According to a learned potential (on structures that it relaxed and DFT didn't), CrB-type YSi (ion: Si, by: vacancy, directions: 1) has a Si vacancy migration barrier along the lowest-energy path (machine-learning potential) of 0.85 eV.